interstitial Al at the Σ5 (310)[001] symmetric tilt grain boundary in rock-salt TiN, 1 solute atom per 0.57 nm² by RPBE (remark: not checked against measurements) → E_seg,min (bulk interstitial reference in TiN, negative = bound) -6.16 eV